Formula & Symmetry & System & Method & Remark & Result \\
\hline
single Au atom on free-standing graphene with an N-doped divacancy (4 rim C atoms replaced by N) & - & - & HSE06+rVV10 on r2SCAN+rVV10 geometries & the same calculation in r2SCAN+rVV10 missed its lab check & binding energy at the global-minimum site with respect to the free atom, positive if bound 3.37 eV; energy of the most strongly bound site measured from the adatom state on the pristine sheet -3.06 eV \\
one tantalum atom on an unsupported hexagonal BN monolayer with a 21.8° tilt boundary of five- and seven-membered rings, with B-B bonds & - & - & RPBE on r2SCAN+rVV10 geometries & the same calculation in r2SCAN+rVV10 missed its lab check & binding energy at the global-minimum site with respect to the free atom, positive if bound 1.51 eV; saddle-point energy for passing through, measured from the free-atom limit 0.67 eV; energy of the most strongly bound site measured from the adatom state on the pristine sheet -1.41 eV; saddle-point energy for permeation through the sheet, relative to an adatom on the pristine sheet 0.77 eV \\
single K adatom on freestanding single-layer h-BN with an N-centred tetravacancy (central N and its three neighbours removed) & - & - & RPBE on r2SCAN+rVV10 geometries & the same calculation in r2SCAN+rVV10 missed its lab check & binding energy at the global-minimum site with respect to the free atom, positive if bound 2.79 eV; saddle-point energy for passing through, measured from the free-atom limit -2.08 eV; energy of the most strongly bound site measured from the adatom state on the pristine sheet -2.86 eV; saddle-point energy for permeation through the sheet, relative to an adatom on the pristine sheet -2.16 eV \\
single Ru atom on free-standing monolayer 1H-MoSe$_2$ with a single Mo vacancy & - & - & HSE06+rVV10 on r2SCAN+rVV10 geometries & the same calculation in r2SCAN+rVV10 missed its lab check & binding energy at the global-minimum site with respect to the free atom, positive if bound 10.57 eV; energy of the most strongly bound site measured from the adatom state on the pristine sheet -8.39 eV \\
one Pb atom on free-standing graphene with a Stone-Wales defect & - & - & HSE06+rVV10 on r2SCAN+rVV10 geometries & the same calculation in r2SCAN+rVV10 missed its lab check & binding energy at the global-minimum site with respect to the free atom, positive if bound 1.14 eV; saddle-point energy for passing through, measured from the free-atom limit 7.42 eV; energy of the most strongly bound site measured from the adatom state on the pristine sheet -0.68 eV; saddle-point energy for permeation through the sheet, relative to an adatom on the pristine sheet 7.88 eV \\
single V atom on suspended graphene with a one-ring pore (six C atoms removed) and N substituted at its 6 rim sites & - & - & rev-vdW-DF2 on r2SCAN+rVV10 geometries & the same calculation in r2SCAN+rVV10 missed its lab check & binding energy at the global-minimum site with respect to the free atom, positive if bound 6.04 eV; energy of the most strongly bound site measured from the adatom state on the pristine sheet -4.77 eV \\
one aluminum atom on an unsupported hexagonal BN monolayer with a 21.8° tilt boundary of five- and seven-membered rings, with N-N bonds & - & - & r2SCAN+rVV10 & this method missed its lab check & binding energy at the global-minimum site with respect to the free atom, positive if bound 2.58 eV; lowest-energy-site energy with respect to bulk aluminum 1.15 eV; energy of the most strongly bound site measured from the adatom state on the pristine sheet -2.28 eV \\
Al (aluminum) & Fm$\bar{3}$m & interstitial oxygen atom paired with a substitutional phosphorus atom on the aluminum site, supercell: 108 sites, separation: 2.70 Å, shared host neighbors: none, Al neighbors of O: 3 & r²SCAN & not checked against measurements & binding energy of the complex (positive if association is favoured) -0.267 eV \\
single Fe atom on freestanding graphene containing a V6 pore (one missing hexagon) & - & - & RPBE on r2SCAN+rVV10 geometries & the same calculation in r2SCAN+rVV10 missed its lab check & binding energy at the global-minimum site with respect to the free atom, positive if bound 6.14 eV; energy of the most strongly bound site measured from the adatom state on the pristine sheet -6.16 eV \\
Cu & Fm-3m & Ti-Cl pair (Ti on Cu's site and Cl on Cu's site), 108-site supercell, 4.58 Å apart, on lattice sites 4.37 Å apart, sharing 2 host neighbours & PBEsol on rescaled r2SCAN geometries & the same calculation in r2SCAN missed its lab check on indium's pairs in Cu and Ag & binding energy of the complex (positive if association is favoured) 0.054 eV \\
lone iridium adatom on suspended monolayer 1H-MoSe$_2$ with one Mo and three of its coordinating Se atoms missing, cut from the upper surface & - & - & RPBE on r2SCAN+rVV10 geometries & the same calculation in r2SCAN+rVV10 missed its lab check & binding energy at the global-minimum site with respect to the free atom, positive if bound 6.89 eV; energy of the most strongly bound site measured from the adatom state on the pristine sheet -4.70 eV \\
K adatom on a free-standing 1H-MoSe$_2$ monolayer containing a single top-layer Se vacancy & - & - & RPBE on r2SCAN+rVV10 geometries & the same calculation in r2SCAN+rVV10 missed its lab check & binding energy at the global-minimum site with respect to the free atom, positive if bound 1.98 eV; saddle-point energy for passing through, measured from the free-atom limit 5.86 eV; energy of the most strongly bound site measured from the adatom state on the pristine sheet -1.12 eV; saddle-point energy for permeation through the sheet, relative to an adatom on the pristine sheet 6.72 eV \\
NiAl (nickel monoaluminide) & Pm$\bar{3}$m & C_Ni–C_Ni pair (both C atoms off-center), structure type CsCl, 108 sites per supercell, solutes 3.62 Å apart and their lattice sites 4.96 Å apart, 1 host neighbour in common, coordination of each C: 1 Ni, 4 Al & RPBE on rescaled r2SCAN geometries & not checked against measurements; the lone C has another site of nearly the same energy; may include binding to the vacancy beside C & binding energy of the complex (positive if association is favoured) 0.008 eV \\
single Cu adatom on freestanding single-layer h-BN with an N-centred tetravacancy (central N and its three neighbours removed) & - & - & RPBE on r2SCAN+rVV10 geometries & the same calculation in r2SCAN+rVV10 missed its lab check & binding energy at the global-minimum site with respect to the free atom, positive if bound 3.58 eV; energy of the most strongly bound site measured from the adatom state on the pristine sheet -3.70 eV \\
isolated Pt atom on a suspended pristine 1H-TaS$_2$ monolayer & - & - & RPBE on rev-vdW-DF2 geometries & the same calculation in r2SCAN+rVV10 missed its lab check & binding energy at the global-minimum site with respect to the free atom, positive if bound 2.99 eV; saddle-point energy for passing through, measured from the free-atom limit -0.59 eV \\
one Li atom on suspended single-layer 1H-MoSe$_2$ with two vertically aligned Se vacancies, one per face & - & - & r2SCAN+rVV10 & this method missed its lab check & binding energy at the global-minimum site with respect to the free atom, positive if bound 2.45 eV; saddle-point energy for passing through, measured from the free-atom limit 1.30 eV; lowest-energy-site energy with respect to bulk lithium -0.83 eV; energy relative to bulk Li at the transition state for passing through 2.92 eV; energy of the most strongly bound site measured from the adatom state on the pristine sheet -0.86 eV; saddle-point energy for permeation through the sheet, relative to an adatom on the pristine sheet 2.89 eV \\